Simulation summary

Formula & Symmetry & System & Functional & Remark & Formation enthalpy [eV] \\
\hline
tetragonal La$_2$MnIr$_3$Si$_4$ & P$\bar{4}$m2 & neutral Mn-on-La antisite defect (MnLa), 30 atoms per supercell, pure elements as reference & GGA-PBEsol & - & 3.60 \\
tetragonal Au$_5$Ag$_4$ & I4/mmm & neutral missing Ag atom (VAg), supercell of 27 atoms, under gold-rich conditions & PET-MAD-S 1.6 (machine-learned potential) & - & 0.68 \\
monoclinic In$_4$Al$_3$P$_5$Sb$_2$ & Cm & neutral missing Al atom (VAl) (site 3 of 3), 42 atoms per supercell, pure elements as reference & DFT-LDA & doubtful: it includes the strain energy of another functional's geometry & 3.32 \\
tetragonal Pd$_7$AgSe$_2$ & I4/mmm & neutral missing Pd atom (VPd) (11-fold site), 30 atoms per supercell, pure elements as reference & r²SCAN+D3(BJ)-ATM & doubtful: it includes the strain energy of another functional's geometry & 0.79 \\
YCuSi & P4/nmm & neutral Si vacancy, 24-atom cell, from the pure elements & r²SCAN & - & 2.96 \\
La3Al4Si6 & P-3m1 & neutral La vacancy (12-fold site), 52-atom cell, from the pure elements & HSE & doubtful: it includes the strain energy of another functional's geometry & 4.15 \\
MgPt2Pd8 & P-1 & neutral Pd-on-Pt antisite, 33-atom cell, from the pure elements & BEEF-vdW & doubtful: it includes the strain energy of another functional's geometry & 0.02 \\
monoclinic Ag$_6$Zn$_6$Sn & C2/m & neutral interstitial B atom (B$_{i}$), 26 atoms per supercell, pure elements as reference & PET-OMat-S (machine-learned potential) & - & 2.17 \\
cubic MnAu$_2$Ga & Fm$\bar{3}$m & neutral missing Ga atom (VGa), 32 atoms per supercell, pure elements as reference & r²SCAN & - & 0.70 \\
InSb5Te9 & P3m1 & neutral Te vacancy (site 5 of 9), 45-atom cell, from the pure elements & HSE06+D3(BJ) & doubtful: it includes the strain energy of another functional's geometry & 2.06 \\
hexagonal La$_5$Sb$_3$Br & P6$_3$/mcm & neutral Sb-on-Br antisite defect (SbBr), 36 atoms per supercell, pure elements as reference & optB88-vdW & doubtful: it includes the strain energy of another functional's geometry & 2.11 \\
AuCu5 & Cmmm & neutral Cu vacancy (site 1 of 3), 36-atom cell, Au-rich & HSE & doubtful: it includes the strain energy of another functional's geometry & 0.68 \\
cubic Zr$_2$MoCu & Fm$\bar{3}$m & neutral interstitial H atom (H$_{i}$), 32 atoms per supercell, pure elements as reference & GGA-PBEsol & - & -0.36 \\
monoclinic Hf$_6$VC$_7$ & C2/m & neutral missing Hf atom (Va$_{Hf}$) (site 3 of 3), 42 atoms per supercell, pure elements as reference & r²SCAN & - & 8.39 \\
trigonal Cd$_6$STe$_5$ & P3m1 & neutral missing Cd atom (VCd) (site 4 of 6), 36 atoms per supercell, pure elements as reference & HSE & doubtful: it includes the strain energy of another functional's geometry & 3.34 \\
cubic Ti$_6$Ga$_2$O & Fm$\bar{3}$m & neutral missing Ga atom (VGa), 36 atoms per supercell, pure elements as reference & GGA-PBEsol & doubtful & 4.36 \\